First-principles data

Zn at the Al position (ZnAl) (4-fold site) in Pt2TiAl6 (space group No. 12) (1 in 24) was studied in r²SCAN, where its mean density of states in a window of roughly ±0.4 eV centred on EF equals 0.543 states/eV per atom.
Within PBE, ZrP2S6 (space group No. 84) is found to have a total (electronic + ionic) dielectric constant of 9.4.
Within PBE, ordered Hf0.5Zr0.5Cl4 (space group No. 3) (remark: doubtful) is found to have a directionally averaged hole effective mass (harmonic mean) of 2.132 m_0.
A 2D slab of Zr2S2SeTe (space group No. 6) (3 layers) was studied in r2SCAN+D3(BJ)-ATM, where its CBM depth below vacuum equals 5.07 eV.
Within LAK, a neutral vacant P site (VP) (site 6 of 7) in GaAl6P7 (space group No. 8) (42-atom cell, from the pure elements) (remark: doubtful: it includes the strain energy of another functional's geometry) is found to have an energy of formation of 4.68 eV.
The (0001) surface of α-quartz SiO2 (space group P3221) (7.3 Å film) was studied in RPBE, where its ionization energy equals 8.38 eV. Experiment gives SiO2 (amorphous) an ionisation energy of 9.4 eV.
Ag substituting for Ge (site 1 of 2) in Ge (space group P63/mmc) (1 in 36) was studied in r²SCAN, where its mean density of states in a window of roughly ±0.4 eV centred on EF equals 0.432 states/eV per atom.
Within PBEsol, the (0001) facet of Mo3InTe3 (space group No. 176) (11.4 Å film) is found to have a workfunction of 4.56 eV.
A sheet of Sb2Se2Te (space group R3m) (1 layer) was studied in HSE06@PBE, where its theoretical Eg equals 1.10 eV.
The (11-20) facet of SiC3 (space group No. 160) (5.6 Å film) was studied in r²SCAN (remark: doubtful: it includes the strain energy of another functional's geometry), where its γ_surf equals 1.33 J/m².
Within PBE, ferroelectric LiNbO3 (space group No. 161) is found to have a bulk modulus B0 of 103 GPa. Experimentally, it has a bulk modulus of 117.38 GPa (trigonal, single crystal, 298 K, Hill average of single-crystal constants, adiabatic, ultrasonic pulse).
Within rev-vdW-DF2, the (110) facet of TiWSi4 (space group No. 22) (8.2 Å film) is found to have a mean density of states in a window of roughly ±0.2 eV centred on EF of 0.523 states/eV per atom.
Within HSE06@PBE, a (110) slab of InSb (about 9 Å thick, with Bi for the outermost Sb) is found to have a theoretical Eg of 0.98 eV.
The (010) facet of CuInTe2 (space group No. 12) (8.3 Å film) was studied in PBEsol, where its workfunction equals 4.83 eV.
Within r²SCAN, the (100) facet of D022 ZrAl3 (5.9 Å film) (remark: doubtful: it includes the strain energy of another functional's geometry) is found to have a γ_surf of 1.89 J/m².
Within PET-OMAD-S (machine-learned potential), the (11-20) facet of Ga2NAs (space group No. 156) (7.3 Å film) is found to have a γ_surf of 0.14 J/m².